{"formula": "polar orthorhombic (Pca21) ZrO2", "case": "clamped to the polar phase's (111) plane at +3% biaxial strain, in its own lowest orientation", "xc": "r²SCAN+rVV10", "remark": "not checked against measurements", "energy difference from the polar Pca2_1 film, E − E_film(Pca2_1) [meV per formula unit]": 0.0}
{"formula": "freestanding (111)-oriented nonpolar Pbcn HfO2 thin film with a thickness of 5 cation layers", "case": "Miller indices refer to a 4.9 × 5.7 × 5.2 Å cell, 2 O per 48 Å² cell on each surface replaced by 2 F each", "xc": "r²SCAN+rVV10", "remark": "the same calculation in HSE06 missed its lab check; the k-mesh can miss a band edge", "ionization energy (IE) from the bulk VBM to the mean vacuum level of the two faces [eV]": 9.19}
{"formula": "polar orthorhombic (Pca21) Hf0.25Zr0.75O2 with uncompensated vacancies on 6.25% of the O sites", "case": "stress-free, one quasi-random Zr24Hf8O60 cell", "xc": "DFT-LDA", "remark": "not checked against measurements", "lattice parameter a [Å]": 5.200, "b [Å]": 5.009, "c-axis lattice constant [Å]": 4.988}
{"formula": "bond scission in Mo(NH2)I2* to give MoI2* and NH2* on a β-Mo2N(001) slab terminated by Mo and N atoms", "xc": "optB88-vdW//rev-vdW-DF2", "remark": "this method puts whole depositions too far uphill; the program warned about an electronic state", "reaction energy E_rxn, non-interacting separate adsorbates [eV]": 0.38}
{"formula": "the reaction OBO* → BO* + O* on Rh(211)", "xc": "harmonic transition-state theory on RPBE//rev-vdW-DF2", "remark": "the barrier may be too low, as DFT didn't follow the whole path", "200 °C forward rate constant, log10(k/s⁻¹)": -3.6, "300 °C forward rate constant, log10(k/s⁻¹)": -0.8, "400 °C forward rate constant, log10(k/s⁻¹)": 1.3, "lg(k_rev/s⁻¹) at 300 °C, site-normalised, unit coverages": 0.7}
{"formula": "gas-phase dissociation SnMeEt → SnEt + CH3", "xc": "CCSD(T)//ωB97X-D3(BJ)", "remark": "not checked against measurements", "ΔE_diss(0 K) [eV]": 2.38}
{"formula": "amorphous phase of InGaZnO4 (270 K/ps quench)", "case": "Zn atom (bonded to 5 O at 1.94 to 2.19 Å), sample 8, generated by quenching, no defect introduced", "xc": "r²SCAN", "remark": "such values missed their lab check; a learned potential made the glass", "zinc-67 quadrupolar coupling C_Q [MHz]": -22.8, "asymmetry parameter η of the electric field gradient tensor": 0.67}
{"formula": "cubic diamond (C)", "case": "Co at an interstitial site (Co_i), most stable configuration on the diffusion path", "xc": "HSE", "remark": "a rival form or path lies close; the same calculation in r2SCAN missed its lab check", "ΔV_rel (q = +1, EF = EV) [Å³]": 13.6, "relaxation volume (charge state +1, electron reservoir at the CBM) [Å³]": 14.5}
{"formula": "the reaction OSiO* → SiO* + O* on Al/Sc-terminated Al3Sc(111)", "xc": "harmonic transition-state theory on RPBE//rev-vdW-DF2", "200 °C forward rate constant, log10(k/s⁻¹)": 9.7, "300 °C forward rate constant, log10(k/s⁻¹)": 10.2, "400 °C forward rate constant, log10(k/s⁻¹)": 10.5, "lg(k_rev/s⁻¹) at 300 °C, site-normalised, unit coverages": 8.0}
{"formula": "GaN", "case": "Ni atom occupying a Ga lattice site (Ni_Ga), -1 charge state, S = 1, near-C1 symmetry", "xc": "HSE", "combined contribution of all gallium atoms to the net spin magnetisation [electrons]": 0.03, "combined contribution of all nitrogen atoms to the net spin magnetisation [electrons]": 0.24, "combined contribution of all nickel atoms to the net spin magnetisation [electrons]": 1.73}
{"formula": "AlAs", "case": "Si at an interstitial site (Si_i), charge state +2", "xc": "r²SCAN + T-matrix", "remark": "not checked against measurements; the defect's scattering is probably a little low; a weak resonance can come from the cell's size", "resonant frequency of phonon–defect scattering [THz]": 1.6}
{"formula": "hydrogenated amorphous silicon nitride (a-SiN:H, 20 at.% H, Si44N62H26 supercell)", "case": "reaction Si-H + HBr → Si-Br + H2 of one molecule with one Si-H bond, search over bonds of this kind, lowest result", "xc": "r²SCAN+rVV10", "remark": "barely checked against measurements; the glass is a bond-switching model; probably about 0.2 eV too low, to judge by coupled cluster on molecules; the molecule may have easier ways to react", "saddle-point energy (isolated molecule + pristine glass taken as zero) [eV]": 0.77}